{"formula": "orthorhombic Ta₂GeSi₃", "sg": "Amm2", "xc": "r2SCAN meta-GGA", "resistivity at 300 K [μΩ cm]": 10.1, "expt.": "TaGe0.5Si1.5 (alloy, P6222): resistivity = 73 μΩ cm (298 K)"}
{"formula": "rhombohedral FrRuCl₆", "sg": "R3̄", "xc": "DFT (PBEsol)", "remark": "not the ground state; doubtful", "largest spin moment on one atom [μB]": 1.699}
{"formula": "hexagonal Rb₄Na₂PAs", "sg": "P6̄m2", "xc": "PET-MAD-S 1.6 (machine-learned potential)", "lowest optical phonon at the zone centre (negative if imaginary) [cm⁻¹]": 49.58}
{"formula": "anti-NiAs-type NbN", "case": "-0.5% biaxial strain parallel to (112̄0)", "xc": "PBEsol+DMFT", "largest lasting moment of a d shell in the paramagnet [μB]": 0.000, "largest instantaneous moment of a d shell [μB]": 1.566, "mass enhancement of the quasiparticles": 1.075}
{"formula": "tetragonal BeCuAgSiS₄", "sg": "I4̄", "xc": "DD-r2SCANH", "calculated band gap [eV]": 3.08}
{"formula": "tetragonal NbRhAl₂", "sg": "P4/mmm", "xc": "PBEsol+DMFT", "calculated band gap [eV]": 0.00}
{"formula": "tetragonal Ga₂MoWO₈F₂", "sg": "P4̄m2", "case": "uniaxial strain ∥ [100]: -1.6%", "xc": "HSE06 hybrid DFT", "remark": "without LO-TO splitting", "top optical phonon [cm⁻¹]": 1063}
{"formula": "AuCu5", "sg": "P-62m", "xc": "DFT (PBEsol)", "remark": "without LO-TO splitting", "top optical phonon [cm⁻¹]": 235}